With r2SCAN, we obtain for P on the Ge site (site 1 of 11) in SnGe$_{11}$ (space group #6) (1 in 44) (remark: doubtful) a ΔE$_{sub}$ of 0.56 eV.
With PBEsol, we obtain for Si on the Ga site in PtAuGa$_2$ (space group #164) (5.56% Si) an electronic density of states near the Fermi level (within about 0.4 eV) of 0.357 states/eV per atom.
Calculations on NaGaO$_2$ (space group #33) with r2SCAN+rVV10 yield a heat of formation of -2.09 eV atom⁻¹.
Calculations on the (11$\bar{2}$0) surface plane of KAgF$_6$ (space group #166) (3.8 Å film) with r2SCAN yield an ionization potential of 9.91 eV.